LAK on r²SCAN geometries gives an In atom (bonded to 6 O; 3.38 Å from the defect) at an O vacancy holding one H (charge +1; as H on metal; the missing O was bonded to 1 In, 1 Ga and 1 Zn; nearest metals In at 1.9 Å, Ga at 2.3 Å, Zn at 2.4 Å, In at 2.8 Å and In at 3.4 Å) in InGaZnO₄ in the amorphous state (remark: such values missed their lab check, which had only other elements; a learned potential made the glass) a quadrupole coupling C_Q of ¹¹⁵In of -206 MHz.
LAK on r²SCAN geometries gives an In atom (neighbours O at 2.01, 2.11, 2.11, 2.14 and 2.24 Å; nearest metal Zn at 3.17 Å; 2.41 Å from the defect) at interstitial H (charge +1; as a hydroxyl; nearest metals In at 2.4 Å, Ga at 2.5 Å, Ga at 2.6 Å, Ga at 2.8 Å and Ga at 3.0 Å) in amorphous In-Ga-Zn-O (In:Ga:Zn = 1:4:1) (remark: such values missed their lab check, which had only other elements; a learned potential made the glass) a quadrupole coupling C_Q of ¹¹⁵In of -129 MHz and a field-gradient asymmetry η of 0.15.
LAK on r²SCAN geometries gives an In atom (bonded to 5 O; 3.96 Å from the defect) at an O vacancy holding one H (charge +1; as H on metal; the missing O was bonded to 2 In and 1 Ga; nearest metals Ga at 1.6 Å, In at 2.2 Å, In at 2.6 Å, In at 3.2 Å and In at 3.6 Å) in amorphous In-Ga-Zn-O (In:Ga:Zn = 3:1:1) (remark: such values missed their lab check, which had only other elements; a learned potential made the glass) a quadrupole coupling C_Q of ¹¹⁵In of 304 MHz.
r2SCAN meta-GGA gives an In atom (bonded to 5 O; 3.56 Å from the defect) at an O vacancy (charge +2; the missing O was bonded to 1 In, 1 Ga and 2 Zn; nearest metals Zn at 2.0 Å, Zn at 2.3 Å, In at 2.6 Å, Ga at 2.6 Å and In at 3.3 Å) in amorphous In-Ga-Zn-O (In:Ga:Zn = 3:1:2) (remark: such values missed their lab check, which had only other elements; a learned potential made the glass) a quadrupole coupling C_Q of ¹¹⁵In of 198 MHz and a field-gradient asymmetry η of 0.86.